formula; symmetry; system; method; result
orthorhombic Sc₃RhCo₂Ge₃; Amm2; -; GGA-PBEsol; θ_D^el 449.4 K
monoclinic Cd₂ZnSeTe₂; Cm; (010) facet, slab thickness = 6.6 Å; HSE06 hybrid DFT; specific surface energy 0.3 J/m²